DFT results

We ran PBEsol on HSE06 geometries on Os_Hf in monoclinic hafnia (space group P2₁/c, No. 14) (charge +2, spin 1, about C1 symmetry, nucleus: Hf with 7 O at 2.02 to 2.23 Å, 3.44 Å from the atom with the most spin) and found that its integrated spin magnetization in the atom's Voronoi volume is 0.006 electrons.